With MACE-MPA-0 (machine-learned potential), we obtain for Sc3ZnAl2 (space group P4/mmm) (-1.5% biaxial strain in the (110) plane) a lowest zone-centre optic mode frequency (negative when imaginary) of 115.2 cm^-1. With r²SCAN, we obtain for SnLa2Se (space group #123) a formation energy of -1.6 eV atom⁻¹.